DFT results

Sb substituting for Se (site 6 of 8) in a sheet of HfPt4S2Se8 (1 in 16) was studied in HSE06 hybrid DFT, where its computed E_gap (HOMO-LUMO) equals 0.000 eV.
Within r2SCAN+D3(BJ), a Ge-for-As substitution in Ba2CdAsBi (Cmc2_1, no. 36) (1 in 6) is found to have a computed E_gap (HOMO-LUMO) of 0.000 eV.
Within r2SCAN meta-GGA, a Pb-for-Al substitution (site 1 of 3) in ordered In0.5Al1.5BP3 (P3m1, no. 156) (1 in 9) is found to have a computed E_gap (HOMO-LUMO) of 0.000 eV.
A neutral O-site vacancy (site 2 of 4) in FeLiSiO4 (Pc, no. 7) (28-atom cell) was studied in HSE06 hybrid DFT, where its computed E_gap (HOMO-LUMO) equals 2.015 eV, its net magnetic moment of the simulation cell (spin only) equals 20 Bohr magnetons and its highest spin moment of any atom equals 4.011 Bohr magnetons.